r2SCAN shifted to the HSE06 gap predicts that Zr2ON2 in P1 has a direct-transition absorption onset at α = 1 × 10⁴ cm⁻¹ of 3.30 eV, a calculated absorption edge offset above Eg of 0.51 eV, a direct-transition absorption onset at α = 10 × 10⁴ cm⁻¹ of 3.94 eV, an α_dir(589 nm) of 0.00 per μm and a maximum theoretical PV efficiency for a 0.5-micrometer-thick absorber (direct absorption only) of 2.4 %.
r2SCAN shifted to the HSE06 gap gives CuLi5O2S in P4/mmm a direct-transition absorption onset at α = 1 × 10⁴ cm⁻¹ of 4.04 eV, a calculated absorption edge offset above Eg of 0.37 eV, a direct-transition absorption onset at α = 10 × 10⁴ cm⁻¹ of 4.50 eV, an α_dir(589 nm) of 0.00 per μm and a maximum theoretical PV efficiency for a 0.5-micrometer-thick absorber (direct absorption only) of 0.1 %.